crystal & symmetry & system & method & remark & Mn–neighbour distance averaged over the 6 closest atoms [angstrom] \\
\hline
CaMnO2 & Pmmn & 4:4 superlattice & r2SCAN meta-GGA & not the ground state & 2.268 \\